We ran r2SCAN+D4 on GaLa₆Te₅ (space group P-3m1, trigonal) and found that its computed band gap is 0.00 eV. We ran HSE06 on Cu₃CsGe₄Si₃S₁₂ (space group P-43n, cubic) and found that its computed Eg^dir is 3.10 eV and its computed band gap with SOC is 3.08 eV. When Cd4Zn4SeS7 (space group P1) is calculated with HSE06, the computed band gap is 2.59 eV. In the lab, BaMnO3 (β, hexagonal, P63/mmc) shows a density of 6.07 g/cm³ (pycnometry). When 2H-barium manganite (space group P6₃/mmc, hexagonal) is calculated with r2SCAN+rVV10, the density is 5.98 g/cm³, the energy relative to competing phases is 6 meV per atom and the energy of cohesion is 5.54 eV/atom. When ordered Ga₀.₁₂₅Al₀.₈₇₅N (space group Cm, monoclinic) is calculated with r2SCAN (remark: no self-trapped carrier was found), the self-trapping energy for holes is 0.00 eV. When Tl6La4TiTa4O21 (space group P4/m) is calculated with r2SCAN, the heat of formation is -2.70 eV/atom. When Zn₂HgTe₃ (space group Cc, monoclinic) (start: HSE06) is calculated with G₀W₀@HSE06, the minimum direct G0W0 band gap (HSE06 starting point) is 1.78 eV and the G0W0 offset of the lowest direct gap above the band gap (HSE06 starting point) is 0.00 eV. We ran G₀W₀@r2SCAN (with r2SCAN's spin-orbit coupling added) on BaNb₂O₁₁P₂ (space group R-3m, rhombohedral) and found that its computed direct bandgap Eg,dir (G0W0 with SOC) is 4.18 eV and its computed difference between the direct and fundamental band gaps (G0W0+SOC) is 0.00 eV. When SnGa₇K₂ (space group P-4m2, tetragonal) is calculated with r2SCAN+rVV10, the particle elongation (Gibbs–Wulff construction) is 1.21, the flatness of the crystal's equilibrium form is 1, the Wulff area ratio A_{hkl}/A_total for the dominant form is 44 %, the ⟨γ⟩_Wulff is 0.68 J m-2, the formation energy of a 5 nm nanoparticle is -0.071 eV/atom and the particle sphericity from the Wulff construction is 0.95. When Pt₃Th (space group P6₃/mmc, hexagonal) is calculated with r2SCAN, the bulk modulus K is 188 GPa. We ran r2SCAN+rVV10 on a (100) slab of cesium monosilicide (space group C2/c, monoclinic) and found that its semilocal IP is 2.22 eV and its depth of the conduction band minimum below the vacuum level in semilocal DFT is 0.44 eV. We ran HSE06 on ThCaGeTe (space group P4/mmm, tetragonal) and found that its computed band gap is 0.00 eV. We ran r2SCAN on Ru₁₈Ni₆Ca₉K₂P₂₄ (space group Cmm2, orthorhombic) and found that its ⟨γ⟩_Wulff is 0.61 J m-2, its Wulff area ratio A_{hkl}/A_total for the dominant form is 72 %, its flatness of the crystal's equilibrium form is 5.31, its particle elongation (Gibbs–Wulff construction) is 1, its particle sphericity from the Wulff construction is 0.61 and its formation energy of a 5 nm nanoparticle is -0.782 eV/atom. We ran r2SCAN+rVV10 on RuEu₂H₆ (space group Fm-3m, cubic) and found that its volume is 11.4 Å³ per atom. We ran r2SCAN on the (10-14) surface of ZnAl4 (space group R-3m) and found that its electron work function is 4.23 eV. We ran r2SCAN on dysprosium diselenide (space group P4/nmm, tetragonal) and found that its heat of formation is -1.80 eV/atom. We ran the study of a defect (r2SCAN+rVV10, against HSE06's band edges, with one trapped carrier's self-interaction removed) on an Al atom occupying a Sn lattice site in SnZn₂MgPN₅ (space group P2₁, monoclinic) and found that its ΔHf of the defect at EF = E_VBM + Eg/2 in its most favorable growth limit is 0.48 eV. When B23C18N23 (space group Cm) is calculated with r2SCAN, the volume is 9.3 Å³ per atom. We ran r2SCAN on AlCoNb (space group Pnma, orthorhombic) and found that its maximum on-site magnetic moment is 1.69 μ_B, its spontaneous magnetization is 0.54 T, its Fermi-level spin polarization magnitude is 40 % and its energy of the lowest non-ferromagnetic order relative to the ferromagnetic state is 21 meV per magnetic atom. We ran r2SCAN on Mn3Fe2GeSi2 (space group Cmcm) and found that its maximum on-site magnetic moment is 3.33 μ_B, its spontaneous magnetization is 1.54 T, its Fermi-level spin polarization magnitude is 23 % and its energy of the lowest non-ferromagnetic order relative to the ferromagnetic state is 23 meV per magnetic atom. When a (01-2) slab of N₄H₁₆KMgZn₆In₂F₂₁ (space group P1, triclinic) is calculated with r2SCAN, the surface energy per unit area is 0.46 J m-2. When ThBa₂Sb₂O (space group Immm, orthorhombic) is calculated with r2SCAN+rVV10, the heat of formation is -1.80 eV/atom. We ran r2SCAN on Cd₇Mo₆C₄O₄ (space group P-3m1, trigonal) and found that its heat of formation is -0.65 eV/atom. We ran r2SCAN on a (010) slab of AuIrTa (space group Pnma, orthorhombic) and found that its surface energy per unit area is 2.31 J m-2. When a neutral O-site vacancy in ordered Ta₀.₇₅Nb₀.₂₅O₅As (space group P2₁, monoclinic) is calculated with r2SCAN, the change in total cell magnetization due to one vacancy is 0.00 μ_B. When GdB₂C₂ (space group P4/mbm, tetragonal) is calculated with r2SCAN, the heat of formation is -0.51 eV/atom. We ran r2SCAN on a (0001) slab of Pa₄NdO₁₀ (space group R-3m, rhombohedral) and found that its surface energy per unit area is 0.95 J m-2. We ran r2SCAN with independent particles and r2SCANh's gap, where absorption reaches 1 per μm on Ga₂Be₆Cd₂₇S₃₅ (space group P1, triclinic) (gap: own, wavelength: 589, thickness: 500) (remark: by direct transitions alone, 0.18 eV above the indirect gap) and found that its threshold energy hν for an absorption coefficient of 1 per micron is 1.14 eV. When RhTa₆Te (space group Cmcm, orthorhombic) is calculated with PBEsol, the density is 14.58 g/cm³, the energy relative to competing phases is 150 meV per atom and the density of states at the Fermi level is 0.88 per eV per atom. When a neutral Se-site vacancy in BiLa₃Se₃ (space group P2₁3, cubic) is calculated with r2SCAN, the change in total cell magnetization due to one vacancy is 0.63 μ_B. We ran r2SCAN with spin-orbit coupling on Bi₂InBa₂F (space group P2₁2₁2₁, orthorhombic) and found that its Eg (r2SCAN+SOC) is 0.44 eV. When Bi₄Se (space group R-3m, rhombohedral) is calculated with r2SCAN+D4, the computed band gap is 0.00 eV.